compound	space group	system	functional	result
Pd₃Rh₂	#166	at 4 GPa	WC	N(E) within ~0.2 eV of E_F 1.729 states/eV per atom
Ni₆Pd	#12	-	SOGGA	N(E) within ~0.2 eV of E_F 1.701 states/eV per atom; DOS spin polarization near E_F -79.42 %; maximum site-projected spin moment 0.678 μ_B
BPd₂	#140	-	mBEEF	N(E) within ~0.2 eV of E_F 0.355 states/eV per atom
Zr6CrAs2	P-62m	at 5 GPa	DFT (PBEsol)	N(E) within ~0.2 eV of E_F 0.777 states/eV per atom
TiCo	Pm-3m	-1% biaxial strain in the (110) plane	LDA (VWN)	N(E) within ~0.2 eV of E_F 1.339 states/eV per atom; average v_F 3.301 10⁵ m/s; maximum site-projected spin moment 0.000 μ_B
N₄NbZr₄	#87	-	vdW-DF3-opt2	N(E) within ~0.2 eV of E_F 0.355 states/eV per atom
CdGaBiSe	R3m	-	vdW-DF2	N(E) within ~0.2 eV of E_F 0.074 states/eV per atom; G_H 13.99 GPa; Young's modulus (Voigt–Reuss–Hill average) 36.48 GPa; elastic modulus C11 52.08 GPa; elastic modulus C12 21.34 GPa; elastic modulus C13 17.77 GPa
CrCu₂Pd₅	#139	on the lattice of CrNi5Cu2	AM05	N(E) within ~0.2 eV of E_F 0.719 states/eV per atom; DOS spin polarization near E_F 30.59 %; maximum site-projected spin moment 1.968 μ_B
AlAuCu₂	#123	-	SCAN+rVV10	N(E) within ~0.2 eV of E_F 0.283 states/eV per atom; average v_F 10.97 10⁵ m/s
MoNiSb₂	#194	-	DFT (PBEsol)	N(E) within ~0.2 eV of E_F 0.461 states/eV per atom; G_H 67.06 GPa; Young's modulus (Voigt–Reuss–Hill average) 173.9 GPa; elastic modulus C11 190.0 GPa; elastic modulus C12 100.7 GPa; elastic modulus C13 120.8 GPa
AgTe₂Zn	#122	+3% uniaxial strain along [110]	r2SCAN meta-GGA	N(E) within ~0.2 eV of E_F 0.644 states/eV per atom; strain-induced change in total energy 2.438 meV atom⁻¹; uniaxial tensile stress (negative in compression) 1.032 GPa
PdTa	#129	-1.5% biaxial strain in the (001) plane	r2SCAN meta-GGA	N(E) within ~0.2 eV of E_F 0.500 states/eV per atom; average v_F 4.817 10⁵ m/s; strain-induced change in total energy 7.035 meV atom⁻¹; average of the two in-plane principal stresses (tension taken as positive) -4.377 GPa
AuInSeTe	#99	-	TPSS	N(E) within ~0.2 eV of E_F 0.393 states/eV per atom
AgCo₄Ru₅	#123	-2% uniaxial strain along [100]	DFT (PBEsol)	N(E) within ~0.2 eV of E_F 1.264 states/eV per atom; DOS spin polarization near E_F -2.09 %; strain-induced change in total energy 5.632 meV atom⁻¹; uniaxial tensile stress (negative in compression) -7.375 GPa
ZrVSb	I4/mmm	-	MS0	N(E) within ~0.2 eV of E_F 0.574 states/eV per atom
Nb3Ru	Pm-3n	+0.5% uniaxial strain along [111]	SG4	N(E) within ~0.2 eV of E_F 0.717 states/eV per atom